Computed values

tetragonal Ag2F6Fe in P42/mnm | r2SCAN+U | magnetic moment: 0.44 μB per atom
tetragonal MoPdV in P4/nmm | r²SCAN | magnetic moment: 0.08 μB per atom